Simulation summary

the gas-phase ion-pair formation e⁻ + HfF3(NH2) → HfF2(NH2)⁺ + F⁻ + e⁻ | r²SCAN-D4//ωB97X-D3(BJ) (remark: not checked against measurements) | thermochemical onset at 0 K 10.79 eV
dissociative electron ionisation of isolated Se(SiH3)Cl (products: SeCl, SiH3⁺, 2 e⁻) | ωB97M-V//ωB97X-D3(BJ) (remark: not checked against measurements) | thermochemical onset at 0 K 10.97 eV